Simulation summary

crystal	system	theory	remark	enthalpy of sublimation at 298 K [kJ/mol]
solid Os(C7H10)(C6H6) (C7H10 has SMILES CC1=CCCC=C1)	molecular crystal, space group P212121, 4 formula units per primitive cell, hypothetical packing copied from the Ru analogue	PBE0-D4//rev-vdW-DF2	the same calculation in rev-vdW-DF2 missed its lab check on differences between like compounds	87.4
the sublimation Ga2(C7H17N2O)2(Me)4(s) → Ga2(C7H17N2O)2(Me)4(g) (C7H17N2O has SMILES CN(C)CC([O-])CN(C)C)	molecular crystal, space group P-1, 1 formula unit per primitive cell, hypothetical packing copied from the In analogue, an ordered model of a disordered crystal	r²SCAN-D4//rev-vdW-DF2	the same calculation in rev-vdW-DF2 missed its lab check on differences between like compounds	126.1